| Compound | Space group | Case | Method | Remark | Result |
|---|---|---|---|---|---|
| SiMe3Cl adsorbed on fluorinated rutile SnO2(110), with 4.7 terminal F and 4.7 bridging F per nm² | - | coverage 0.78 per nm², intact | HSE06-D3//r2SCAN+rVV10 | not checked against measurements; depends on the slab's thickness | adsorption energy, negative when adsorption is favourable -0.54 eV |
| bare Ru(0001) | - | reaction Ru(EtCp)2 → C14H17Ru* + H* (by C-H scission; Ru(EtCp)2 = bis(ethylcyclopentadienyl)ruthenium) at a full inhibitor layer of diethyl sulfide (bound by Et2S → C2H5S* + C2H5*; 2.5 per nm²), 1.57 nm² cell | rev-vdW-DF2//r2SCAN+rVV10 | not checked against measurements; the inhibitors move aside, over an unknown barrier | energy change of reaction from isolated reactants to adsorbed products 0.54 eV |
| bond-breaking step CH₃OH* → CH₂OH* + H* on fluorine-precovered molybdenum (110), 10.7 F nm⁻² | - | 1.12 nm² cell | RPBE//rev-vdW-DF2 | the layer rearranges into a lower form than its reference; the layer has a lower arrangement that the search missed; the barrier may be too high, as the path starts above the reactants' lowest state; counts from the reactant's rearranged layer; the top may be too high, as its layer is in a higher form than the reactant's | Ea from the adsorbed reactant 1.35 eV |
| the gas-phase dissociation SnF2⁺ → SnF⁺ + F | - | - | ωB97M-V//ωB97X-D3(BJ) | not checked against measurements | dissociation energy at 0 K 1.39 eV |
| gas-phase dissociative ionization e⁻ + HfCl3(OSiMe3) → HfCl2(OSiMe3)⁺ (rearranged) + Cl + 2 e⁻ | - | - | r2SCAN-D4//ωB97X-D3(BJ) | not checked against measurements | minimum energy thermochemically required for the reaction at 0 K 11.78 eV |
| the gas-phase reaction CH2C(OH)CHCO → CH2CCCO + H2O | - | - | PBE0-D3(BJ) | the same calculation in ωB97M-V missed its lab check on main-group barriers | transition-state enthalpy relative to reactants at 298 K, one step 253.2 kJ/mol; activation entropy ΔS‡ at 298 K, 1 bar, one step 6 J/(mol K) |
| SiFCH₃* dissociation to CH₃* + SiF* on Si-terminated MoSi₂(112) (tetragonal phase) | - | - | r2SCAN+rVV10//rev-vdW-DF2 | not checked against measurements; the surface itself rearranges | reaction energy at infinite separation of the adsorbed species -0.12 eV |
| monoclinic P21/c phase of ZrO₂ with 12.5% substitutional Nb on the cation sublattice, compensated by vacancies on 3.12% of the same sublattice | - | stress-free, one quasi-random Zr27Nb4O64 cell | r2SCAN+rVV10 | - | mean strain-clamped static permittivity, electronic plus ionic 21.0; smallest principal value of εr^S (static) 17.1; intermediate principal static dielectric constant at constant strain 22.0; highest principal component of the static clamped-strain permittivity 23.8 |
| near-interfacial oxygen vacancy in the GeO₂/Ge(001) system | - | 0.1 Å into the amorphous GeO2 from interface 2, at a site bonded to 2 Ge | r2SCAN | one site in one model; one charge is only metastable; the same calculation in HSE06 missed its lab check | Fermi energy relative to the Ge VBM at which charge states 0 and -1 are equally stable 1.53 eV; Fermi energy relative to the Ge VBM at which charge states 0 and -2 are equally stable 0.96 eV; Fermi energy relative to the Ge VBM at which charge states -1 and -2 are equally stable 0.39 eV |
| bare Ag(111) | - | ordered monolayer of the thiol C11H24S (R-SH → RS* + ½ H2, R = undecyl), 5.56 molecules per nm², 2 per cell | r2SCAN+rVV10 on rev-vdW-DF2 geometries | this kind of calculation missed its lab check; without the metal adatoms that real thiolates bind; such changes were mostly too negative | change in work function after coating (Δφ) -0.85 eV |
| gaseous Mo(O2CH)3 | - | name: tris(formato)molybdenum | B2GP-PLYP-D3(BJ)//ωB97X-D3(BJ) | not checked against measurements | VIE 8.79 eV; IP_ad 8.05 eV; vertical electron affinity (VEA) 0.29 eV; EA_adiab 1.26 eV; anion vertical electron detachment energy (VEDE) 3.38 eV |
| wurtzite AlN doped with 25% Sc on the cation sites | - | stress-free, one quasi-random Al36Sc12N48 cell, uniform polarization reversal through the layered hexagonal structure | r2SCAN | the same calculation in r2SCAN+rVV10 missed its lab check; real films switch at far lower fields | intrinsic coercive field for forward switching, from the steepest slope of the energy path 18.5 MV/cm; Ec,int from the path's maximum slope, backward direction 17.8 MV/cm |
| CF3C(O)2CHC(O)CF(O)O adsorbed on Cu(111) | - | - | rev-vdW-DF2 | this method missed its lab check | formation energy with H₂O(g), CH₄(g), HF(g) and H₂(g) as reference species 11.10 eV |
| β-N₄Si₃ | - | K_Si defect | HSE06 | the host's gap may be too narrow | (3-/2-) thermodynamic transition level above the valence band edge 2.68 eV; (3-/2-) thermodynamic transition level below the conduction band edge 3.09 eV |
| HF(ads) on PtSi(011) (b < a < c setting) with outermost Si layer | - | - | detailed balance with unit sticking on optB88-vdW//rev-vdW-DF2 | the same calculation in rev-vdW-DF2 missed its lab check on binding energies | log10 of the desorption rate constant in s⁻¹ at 200 °C 11.4; log10 of the desorption rate constant in s⁻¹ at 300 °C 11.7; log10 of the desorption rate constant in s⁻¹ at 400 °C 11.9 |
| RuAl | Pm-3m | Pt migration by the vacancy mechanism, on Ru's site, paired with a vacancy of Ru | PBEsol on r2SCAN geometries | not checked against measurements | Eb(solute–vacancy), with Eb > 0 for attraction 0.11 eV |
| interstitial C at the coincidence interface of C54 TiSi2(001) with bcc Ta(110) | - | one solute atom per 1.18 nm², matched at 6:15 surface cells, rotated by 10.7°, Ta strained by 1.6% and 0.2%, with a the shortest axis and c the longest | RPBE | the same calculation in r2SCAN missed its lab check; an idealized interface, with no sites tried inside the Ta; the conductor would break within itself first | solute-induced change in the work of separation per solute atom in the Rice-Wang model, solute on the TiSi₂ side after fracture (negative = embrittling) 0.95 eV |
| a-InGaZnO₄ (low density, 5.53 g/cc) | - | O atom (bonded to 2 In and 1 Zn at 1.96 to 2.07 Å), defect-free, quenched sample 7 | r2SCAN | such values missed their lab check; a learned potential made the glass | ¹⁷O quadrupole coupling constant (C_Q) -3.44 MHz; EFG asymmetry parameter η 0.77 |
| a Ga dangling bond (backed by three N) near the interface of Al2O3 on Al0.25Ga0.75N(0001) | - | 0.8 Å into the Al0.25Ga0.75N from interface 1, the Ga face, (0001), of Al0.25Ga0.75N against Al2O3 | HSE06 | one site in one model; this method failed its lab check on Si and SiC | vertical transition level relative to the valence band maximum of Al₀.₂₅Ga₀.₇₅N, q = +1 → 0 4.11 eV; relaxation energy after the vertical transition from charge +1 to 0 1.11 eV; vertical transition level relative to the valence band maximum of Al₀.₂₅Ga₀.₇₅N, q = 0 → +1 1.71 eV; relaxation energy after the vertical transition from charge 0 to +1 1.29 eV; configuration coordinate displacement ΔQ for the +1/0 transition 4.1 amu^½ Å |
| AlBW MAB phase | - | - | TASK | not checked against measurements | total Fermi surface area, summed over both spins 12.9 Å⁻²; ⟨vF⟩ 5.94 ×10⁵ m/s; electronic density of states at the Fermi energy, N(EF) 0.176 states/(eV atom) |
| monoclinic ZrO₂(1̄11) hydroxylated to 4.5 bridged OH groups/nm² | - | N atom (in C12H33HfN4; bonded to H, 2 C and Hf; donating an H bond to O) of reacted Hf(NEtMe)4 (turned into C12H33HfN4 (with H from the slab, on O and Zr)), coverage 0.75 per nm² | r2SCAN+rVV10 | other products may be lower | internuclear distance of the nitrogen-hydrogen bond 1.04 Å; minimum bond distance r_min(N–C) 1.47 Å; length of the longest nitrogen–carbon bond 1.49 Å; internuclear distance of the nitrogen-hafnium bond 2.47 Å; H-bond distance between its own H and the accepting O atom 1.67 Å; height above the topmost non-hydrogen atom of the adsorbate-free surface 2.2 Å |
| amorphous In-Ga-Zn oxide (In:Ga:Zn = 4:2:3) | - | O atom (bonded to 2 In and 1 Zn; to 2 In and 2 Zn without the defect; 2.71 Å from the defect) at an O vacancy holding one H (charge +1; as H on metal; the missing O was bonded to 2 In and 2 Zn; nearest metals In at 2.0 Å, Zn at 2.2 Å, In at 2.3 Å, Zn at 2.6 Å and In at 3.4 Å) | LAK on r2SCAN geometries | such values missed their lab check; a learned potential made the glass | ¹⁷O quadrupole coupling constant (C_Q) 3.77 MHz |
| otherwise H-covered Si(001) with a (2×1) reconstruction | - | reaction PH2* + H* → PH* + H2(g) (elimination from an adsorbed fragment; the group's H leaves with the other site's H) at the two atoms of one dimer (Ge-PH2 and Ge-H), 2.36 nm² cell | RPBE//r2SCAN+rVV10 | not checked against measurements; its electronic state is in doubt; the path's product lies well above the lowest | net reaction energy to the desorbed, separated products 1.84 eV; desorption energy of the gaseous product -0.02 eV |
| gas-phase electron-impact dissociative ionization e + ReCl₄ → ReCl₃⁺ + Cl + 2e | - | - | PBE0-D3(BJ)//ωB97X-D3(BJ) | not checked against measurements | minimum energy thermochemically required for the reaction at 0 K 11.47 eV |
| the aqueous cleavage of the Si-O bond of Si(CH3)(OH)2-OSiH3 (a cluster model of a low-k organosilicate) by H2PO4⁻ | - | 3 further explicit waters, etchant at 1 mol/L, associative path | ωB97M-V/SMD//B3LYP-D4 | this method missed its lab check; the change with temperature is unreliable | Gibbs free energy barrier at 80 °C (largest rise from the reactants or any preceding minimum) 83.4 kJ/mol; lg(k/s⁻¹) per bond from Eyring theory at 80 °C and c(etchant) = 1 mol/L 0.5; Gibbs free energy barrier at 160 °C (largest rise from the reactants or any preceding minimum) 98.6 kJ/mol; lg(k/s⁻¹) per bond from Eyring theory at 160 °C and c(etchant) = 1 mol/L 1.1 |
| bixbyite In2O3 | Ia-3 | vacancy of O next to a vacancy of O, charge +2 | r2SCAN | the vacancy's electrons may be shared out unevenly | O Bader charge (mean of 2 atoms, 3.9 Å from defect centre) -1.27 e; O Bader charge (mean of 2 atoms, 4.0 Å from defect centre) -1.27 e |
| the reaction cyclo[C(CHCH)CHCHCHCH]* → cyclo[C(CHC)CHCHCHCH]* + H* on Rh(111) | - | - | harmonic transition-state theory on r2SCAN+rVV10//rev-vdW-DF2 | the same calculation in rev-vdW-DF2 missed its lab check on barriers; the slab's lower magnetic state isn't used | log10 kf(200 °C) in s⁻¹ 8.4; log10 kf(300 °C) in s⁻¹ 9.3; log10 kf(400 °C) in s⁻¹ 9.9; 300 °C reverse rate constant per site at unit coverages, log10(k/s⁻¹) 7.8 |
| an extra Cu atom in amorphous As2Se3 | - | charge +1, mean over cells' lowest sites | r2SCAN | this method missed its lab check; a learned potential made the glass; the guest binds to a flaw of the glass in some cells | distance between Cu and the closest atom 2.38 Å |
| unsupported 8-cation-layer (011) slab cleaved from ferroelectric o-Hf₀.₅Zr₀.₅O₂ (Pca21) | - | polar axis c, Hf and Zr in alternate planes, at -1.5% biaxial strain, with 1 × (OH⁻ added on the positive face and H⁺ added on the negative face) per 36 Å² cell | r2SCAN+rVV10 | not checked against measurements | effective coordination number (ECoN) of cation layer 7 from the positive polar face 6.9; effective coordination number (ECoN) of cation layer 8 from the positive polar face 5.3 |
| the reaction SiClN(CH3)2* → N(CH3)2* + SiCl* on Ru/Si-terminated CsCl-type RuSi(110) | - | - | harmonic transition-state theory on rev-vdW-DF2 | this method missed its lab check on barriers | log10 kf(200 °C) in s⁻¹ 2.2; log10 kf(300 °C) in s⁻¹ 4.1; log10 kf(400 °C) in s⁻¹ 5.5; 300 °C reverse rate constant per site at unit coverages, log10(k/s⁻¹) 11.4 |
| Ag adatom on free-standing graphene with a H-passivated six-atom pore (one ring missing), one H on each of the 6 rim atoms | - | - | r2SCAN+rVV10 | this method missed its lab check | E_ads at the most favorable site, referenced to the isolated atom, positive for binding 0.44 eV; saddle-point energy for passing through, measured from the free-atom limit 0.86 eV; energy of the Ag atom at its global minimum site, bulk Ag as reference 2.72 eV; energy relative to bulk Ag at the transition state for passing through 4.02 eV; energy at the global minimum site vs. adatom on the pristine sheet -0.17 eV; ΔETS for passing through the sheet (ref. adatom on pristine sheet) 1.13 eV |
| Ta3N5 | Cmcm | O on N's site, on the 8f site with 3 Ta neighbours at a mean 2.01 Å | DD-RSH-CAM | a further charge may be stable; this method missed its lab check | most positive stable charge 1 e; q_min (lowest stable charge state) 0.00 e |